wurtzite AlN co-doped with Zn (8.33% of cation sites) and Ti (8.33% of cation sites), (0001) film biaxially strained by -1%, one Al40Zn4Ti4N48 SQS, P reversal in 48 f.u., lowest path found, path unconstrained | LDA (remark: not checked against measurements) | barrier height for polarization switching 90.3 meV per formula unit
wurtzite ZnO with substitutional Li on 8.33% of cations, charge-compensated by O vacancies on 4.17% of the O sublattice, zero pressure, single Zn44Li4O46 SQS realization, lowest switching path found with all atoms free to move independently, 48 f.u. | LDA (remark: not checked against measurements) | barrier height for polarization switching 52.0 meV per formula unit
polar o-Hf0.5Zr0.5O2 with 6.25% of the cations replaced by Ca and 3.12% of the O sites left vacant as compensation, (001) film with ε_xx = ε_yy = 0% in the film plane, one Hf15Zr15Ca2O62 SQS supercell, homogeneous reversal, former spacer layers carrying the polarization afterwards and former polar layers acting as spacers | r²SCAN (remark: not checked against measurements) | barrier height for polarization switching 56.6 meV per formula unit | energy of the switched state relative to the initial state, with the dopant sites unchanged 42.3 meV per formula unit | spontaneous polarisation along c, taken as half the switched charge 42.8 μC cm⁻²
polar orthorhombic (Pca21) Hf0.75Zr0.25O2 with Sc on 6.25% of the cation sites and compensating vacancies on 1.56% of the O sites, stress-free, one quasi-random Hf23Zr7Sc2O63 cell, uniform polarization reversal through the tetragonal structure | LDA (remark: not checked against measurements) | barrier height for polarization switching 49.8 meV per formula unit | energy of the switched state relative to the initial state, with the dopant sites unchanged 5.5 meV per formula unit | spontaneous polarisation along c, taken as half the switched charge 52.9 μC cm⁻²
Pca2₁ ZrO2 with Ba on 6.25% and Nb on 12.5% of the cation sites, at zero stress, one Zr26Nb4Ba2O64 SQS realization, spatially uniform switching, roles of polar and spacer layers exchanged | HSE06 on r2SCAN+rVV10 geometries (remark: not checked against measurements) | barrier height for polarization switching 26.9 meV per formula unit
wurtzite AlN co-doped with Ca (8.33% of cation sites) and Hf (8.33% of cation sites), (0001) film biaxially strained by 0%, one Al40Ca4Hf4N48 SQS, P reversal in 48 f.u., lowest path found, path unconstrained | r²SCAN (remark: not checked against measurements) | barrier height for polarization switching 70.9 meV per formula unit
polar o-Hf0.75Zr0.25O2 with 3.12% of the cations replaced by Ca and 1.56% of the O sites left vacant as compensation, zero pressure, single Hf23Zr8CaO63 SQS realization, lowest switching path found with all atoms free to move independently, 32 f.u. | LDA (remark: not checked against measurements) | barrier height for polarization switching 44.8 meV per formula unit
polar o-HfO2 with 12.5% of the cations replaced by Ce, (111) thin film, in-plane biaxial strain -2%, one Hf28Ce4O64 quasirandom supercell, homogeneous ferroelectric switching with the path passing through the tetragonal polymorph | HSE06 on r2SCAN+rVV10 geometries (remark: not checked against measurements; the tetragonal structure is distorted) | barrier height for polarization switching 38.7 meV per formula unit
wurtzite Al0.75Sc0.25N co-doped with Mg (2.08% of cation sites) and Hf (2.08% of cation sites), zero pressure, single Al34Sc12HfMgN48 SQS realization, lowest switching path found with all atoms free to move independently, 48 f.u. | r2SCAN+rVV10 (remark: not checked against measurements) | barrier height for polarization switching 70.1 meV per formula unit
wurtzite Al0.67Sc0.33N with P on 2.08% of the anion sites, stress-free, one quasi-random Al32Sc16PN47 cell, lowest unconstrained path found for polarization reversal in 48 formula units | r2SCAN+rVV10 (remark: not checked against measurements) | barrier height for polarization switching 57.8 meV per formula unit
wurtzite Al0.67Sc0.33N with Hf on 4.17% of the cation sites and C on 4.17% of the anion sites, zero pressure, single Al30Sc16Hf2C2N46 SQS realization, lowest switching path found with all atoms free to move independently, 48 f.u. | r2SCAN+rVV10 (remark: not checked against measurements) | barrier height for polarization switching 59.3 meV per formula unit
wurtzite AlN with Mg on 16.7% of the cation sites and Si on 16.7% of the cation sites, (0001) film at -3% biaxial strain, one quasi-random Al32Mg8Si8N48 cell, lowest unconstrained path found for polarization reversal in 48 formula units | r2SCAN+rVV10 (remark: not checked against measurements) | barrier height for polarization switching 89.3 meV per formula unit
w-ZnO:Be with Be at 25% of cation sites, (0001) film biaxially strained by +1%, one Zn36Be12O48 SQS, P reversal in 48 f.u., lowest path found, path unconstrained | r2SCAN+rVV10 (remark: not checked against measurements) | barrier height for polarization switching 57.5 meV per formula unit
polar o-HfO2 with 6.25% of the cations replaced by Sc and 1.56% of the O sites left vacant as compensation, biaxially strained (-3%) (111) film, single Hf30Sc2O63 SQS, coherent polarization reversal, O-crossing path through Pbcm (cation planes traversed) | r2SCAN+rVV10 (remark: not checked against measurements) | barrier height for polarization switching 135.5 meV per formula unit | energy of the switched state relative to the initial state, with the dopant sites unchanged 9.8 meV per formula unit | spontaneous polarisation along c, taken as half the switched charge 66.9 μC cm⁻² | out-of-plane spontaneous polarisation 40.3 μC cm⁻²
Pca2₁ HfO2 with Ba on 6.25% and Mo on 6.25% of the cation sites, cell relaxed to zero stress, single Hf28Ba2Mo2O64 SQS, all units switched together through Pbcm, oxygen penetrating the cation planes | r2SCAN+rVV10 (remark: not checked against measurements) | barrier height for polarization switching 126.5 meV per formula unit | energy of the switched state relative to the initial state, with the dopant sites unchanged 5.2 meV per formula unit | spontaneous polarisation along c, taken as half the switched charge 70.1 μC cm⁻²
polar orthorhombic (Pca21) ZrO2 with Sc on 3.12% of the cation sites and V on 3.12% of the cation sites, stress-free, one quasi-random Zr30ScVO64 cell, uniform polarization reversal with the polar and spacer layers swapping roles | HSE06 on r2SCAN+rVV10 geometries (remark: not checked against measurements) | barrier height for polarization switching 27.6 meV per formula unit
Pca2₁ ZrO2 with Mg on 3.12% and Mo on 3.12% of the cation sites, zero stress, one Zr30MgMoO64 SQS supercell, coherent switching path through the t-phase | HSE06 on r2SCAN+rVV10 geometries (remark: not checked against measurements) | barrier height for polarization switching 23.3 meV per formula unit
wurtzite AlN co-doped with Mg (4.17% of cation sites) and Ge (4.17% of cation sites), unstressed, one Al44Mg2Ge2N48 SQS, uniform polarity inversion across the flat-layer hexagonal state | GGA-PBEsol (remark: not checked against measurements) | barrier height for polarization switching 201.7 meV per formula unit | energy of the switched state relative to the initial state, with the dopant sites unchanged 1.4 meV per formula unit | spontaneous polarisation along c, taken as half the switched charge 133.4 μC cm⁻²
wurtzite AlN co-doped with Zn (16.7% of cation sites) and Hf (16.7% of cation sites), (0001) film biaxially strained by -3%, one Al32Zn8Hf8N48 SQS, P reversal in 48 f.u., lowest path found, path unconstrained | LDA (remark: not checked against measurements) | barrier height for polarization switching 71.6 meV per formula unit
w-AlN:Y with Y at 33.3% of cation sites, (0001) film biaxially strained by +3%, one Al32Y16N48 SQS, P reversal in 48 f.u., lowest path found, path unconstrained | HSE06 on r2SCAN+rVV10 geometries (remark: not checked against measurements) | barrier height for polarization switching 26.8 meV per formula unit
polar o-ZrO2 with 6.25% of the cations replaced by Sr and 3.12% of the O sites left vacant as compensation, (111) film biaxially strained by 0%, one Zr30Sr2O62 SQS, P reversal in 32 f.u., lowest path found, path unconstrained | GGA-PBEsol (remark: not checked against measurements) | barrier height for polarization switching 25.7 meV per formula unit
wurtzite GaN with Li on 8.33% of the cation sites and Si on 16.7% of the cation sites, stress-free, one quasi-random Ga36Si8Li4N48 cell, lowest unconstrained path found for polarization reversal in 48 formula units | r²SCAN (remark: not checked against measurements) | barrier height for polarization switching 118.1 meV per formula unit
wurtzite AlN co-doped with Zn (8.33% of cation sites) and Zr (8.33% of cation sites), film orientation (0001), biaxial strain -1%, one Al40Zn4Zr4N48 SQS, switching path: uniform, via layered hexagonal | GGA-PBEsol (remark: not checked against measurements) | barrier height for polarization switching 391.3 meV per formula unit | energy of the switched state relative to the initial state, with the dopant sites unchanged 2.0 meV per formula unit | spontaneous polarisation along c, taken as half the switched charge 129.5 μC cm⁻²
polar orthorhombic (Pca21) HfO2 with La on 6.25% of the cation sites and compensating vacancies on 1.56% of the O sites, (111) film at -3% biaxial strain, one quasi-random Hf30La2O63 cell, uniform polarization reversal with oxygen crossing the cation planes, through Pbcm | HSE06 on r2SCAN+rVV10 geometries (remark: not checked against measurements) | barrier height for polarization switching 152.7 meV per formula unit